According to PBEsol ΔSCF on r2SCAN+rVV10 geometries, a Hf atom (in Br2HHfO; bonded to O and 2 Br, and to 3 O of the surface) of the adsorbed product of the step O-HfBr3* + H2O → O-HfBr2(OH)* + HBr (earlier: HfBr4 binds at O-H and loses Br as HBr) on hydroxylated monoclinic HfO2(-111) surface (2.3 terminal OH/nm², 2.3 bridging OH/nm²) (adsorption density 0.76 nm⁻²) (remark: its lab check passed, but had no case like this; the product may have lower forms; less sure for a transition metal in a compound) has an E_B(Hf 4f7/2) − E_B(substrate Hf 4f7/2) of 0.35 eV.